First-principles data

With r2SCAN, we obtain for Ga2SiO5 (P-1) a ρ of 5.12 g/cc, an energy relative to the most stable decomposition products of 25 meV/atom and a cohesive energy (E_coh) of 5.48 eV/atom. Calculations on Hf4Cr3Ag2Si3O24 (C2) with HSE06 yield a theoretical minimum direct energy gap of 2.27 eV. Calculations on NbInO4 (P2/c) with r2SCANh yield a formation energy per atom of -2.5 eV/atom. With r2SCAN, we obtain for Fe3Te (Pmmn) an elastic shear modulus of 24 GPa and an elastic modulus of 60 GPa. With r2SCAN, we obtain for Ca3MgPd2Ag (Cmcm) a fully quasi-harmonic mean linear thermal expansivity at T = 300 K computed with r2SCAN of 17.2 ppm/K and a percentage of the positive CTE contribution offset by negative-Grüneisen modes at 300 K (r2SCAN) of 0.00 %. With PBE0, we obtain for Hf3Zn3LuF21 (Cmc21) a theoretical minimum direct energy gap of 9.14 eV, a ρ of 4.64 g/cc and an energy relative to the most stable decomposition products of 10 meV/atom. With Boltzmann equation in PET-MAD, on a structure that the potential relaxed and DFT didn't, we obtain for Li3VO4 (I-42m) (temperature: 300) a relative coherence contribution to the lattice thermal conductivity at 300 K (BTE, machine-learned potential) of 2.06 %, a proportion of heat-carrying phonon scattering due to 4-phonon interactions at 300 K (Peierls-Boltzmann equation, machine-learning force field) of 8.2 %, a phonon mean-free-path at a normalised accumulated thermal conductivity of 0.5 at 300 K (Peierls–Boltzmann equation, ML interatomic potential) of 33.4 nm, a κ_lat (a axis, 300 K, MLIP-BTE) of 15.86 W m-1 K-1, a phononic thermal conductivity κph parallel to the crystallographic b axis at 300 K from the BTE with a machine learning potential (MLP) of 15.86 W m-1 K-1 and a lattice thermal conductivity along [001] at 300 K obtained by solving the BTE with MLIP force constants of 14.00 W m-1 K-1. With r2SCAN+rVV10, we obtain for As2TeO8 (P21/c) a theoretical electronic band gap of 2.3 eV. Calculations on 2H-AuAlO2 (P63/mmc) (carriers: holes) with full matrix elements in PBEsol, on HSE06's bands yield a μh from full matrix elements of 71 cm²/(V s). Calculations on a (411)-oriented surface of Hf3P4 (I-43d) with r2SCAN yield an E_surf of 1.1 J/m^2. Calculations on W6BaBr3Cl11 (P1) with r2SCAN yield an average volume per atom of 30 Å^3/atom. Calculations on Cs4TeI2 (Cmmm) with r2SCAN yield a ρ of 3.06 g/cc, an energy relative to the most stable decomposition products of 73 meV/atom and a cohesive energy (E_coh) of 2.55 eV/atom. With r2SCAN+rVV10, we obtain for BiTl9Te6 (I4/m) a magnetic moment of 0.0 μB/atom. Calculations on Ag2Li3NaSb2 (P-4m2) with Meep, on r2SCAN with the gap of HSE06 yield a polarization extinction ratio (PER) of the wire grid at 365 nm of 51.7 dB and a TM transmittance of the wire-grid polarizer at 365 nm of 58 %. With BSE on r2SCAN, we obtain for OF2 (Aea2) a F K-edge linear dichroism of 4.62 Mb and a BSE core-exciton binding energy of the first F K-edge peak of 8.6 eV. With r2SCAN+rVV10, we obtain for HfNH (R-3m) an elastic shear modulus of 48 GPa and an elastic modulus of 133 GPa. Calculations on SnBe2As5 (P2/m) (temperature: 300) with Boltzmann equation in PET-MAD, on a structure that the potential relaxed and DFT didn't yield a relative coherence contribution to the lattice thermal conductivity at 300 K (BTE, machine-learned potential) of 0.47 %, a proportion of heat-carrying phonon scattering due to 4-phonon interactions at 300 K (Peierls-Boltzmann equation, machine-learning force field) of 6.2 %, a phonon mean-free-path at a normalised accumulated thermal conductivity of 0.5 at 300 K (Peierls–Boltzmann equation, ML interatomic potential) of 109.5 nm, a κ_lat (a axis, 300 K, MLIP-BTE) of 10.61 W m-1 K-1, a phononic thermal conductivity κph parallel to the crystallographic b axis at 300 K from the BTE with a machine learning potential (MLP) of 29.94 W m-1 K-1 and a lattice thermal conductivity along [001] at 300 K obtained by solving the BTE with MLIP force constants of 6.30 W m-1 K-1. With r2SCANh, we obtain for Ti4BiAgBa2O12 (Amm2) an ε(0) of 37. With HSE06, we obtain for Ga2Ge2SeS (P3m1) a theoretical minimum direct energy gap of 0.87 eV and a theoretical energy gap including spin-orbit interaction of 0.76 eV. With r2SCAN+rVV10, we obtain for BiTeSe3 (P21/m) a ρ of 6.12 g/cc, an energy relative to the most stable decomposition products of 127 meV/atom, a cohesive energy (E_coh) of 2.73 eV/atom and an electronic density of states at the Fermi level N(EF) of 0.30 per eV per atom. With r2SCAN, we obtain for LaK2C6S2 (P-3m1) a ρ of 2.95 g/cc, an energy relative to the most stable decomposition products of -8 meV/atom, a cohesive energy (E_coh) of 6.04 eV/atom and an electronic density of states at the Fermi level N(EF) of 0.22 per eV per atom. With linear response in r2SCAN, we obtain for Nd2GeSe (P4/mmm) a r2SCAN electron-phonon coupling strength of 0.15. Calculations on ZnLa2BaS5 (I4/mcm) with r2SCAN yield a κL along the highest-κ direction at 300 K (r2SCAN, BTE) of 1.40 W m-1 K-1. Calculations on RbAg3Au2 (Cmmm) with r2SCAN yield a magnetic moment of 0.0 μB/atom. With an optimally tuned hybrid (PBE-based), we obtain for CdZn3Te4 (I-42m) a tuned fraction of short-range exact exchange of 34.1 % and a spread of the Wannier function used for tuning of 3.69 Å². With Boltzmann equation in PET-OMat, on a structure that the potential relaxed and DFT didn't, we obtain for AuZnCuSiTe4 (I-4) (temperature: 300) a relative coherence contribution to the lattice thermal conductivity at 300 K (BTE, machine-learned potential) of 10.07 %, a proportion of heat-carrying phonon scattering due to 4-phonon interactions at 300 K (Peierls-Boltzmann equation, machine-learning force field) of 22.4 %, a phonon mean-free-path at a normalised accumulated thermal conductivity of 0.5 at 300 K (Peierls–Boltzmann equation, ML interatomic potential) of 18.4 nm, a κ_lat (a axis, 300 K, MLIP-BTE) of 1.13 W m-1 K-1, a phononic thermal conductivity κph parallel to the crystallographic b axis at 300 K from the BTE with a machine learning potential (MLP) of 1.13 W m-1 K-1 and a lattice thermal conductivity along [001] at 300 K obtained by solving the BTE with MLIP force constants of 0.82 W m-1 K-1. With r2SCAN, we obtain for Ni2GaAl2 (P3m1) an elastic shear modulus of 93 GPa and an elastic modulus of 230 GPa. Calculations on Ta2TiBi2Ca2O12 (Pc) with r2SCAN yield a magnetic moment of 0.0 μB/atom. Calculations on Bi4Po2S (R-3m) with HSE06 with spin-orbit coupling yield a HSE06 band gap including spin–orbit coupling of 0.00 eV, an E_inv (HSE06, negative for inverted bands) of -0.44 eV and a topological gap (HSE06) of 0.00 eV. Calculations on the (10-10) surface of LiCu2Si3P3S3 (P31) with r2SCAN+rVV10 yield an E_surf of 0.8 J/m^2. Calculations on Al4Co2O9 (P-3c1) with r2SCAN yield an average volume per atom of 9 Å^3/atom. Calculations on Rh2BeO4 (Fd-3m) with DD-r2SCANH with spin-orbit coupling yield a bandgap difference (lowest direct − fundamental, DD-r2SCANH) of 0.19 eV.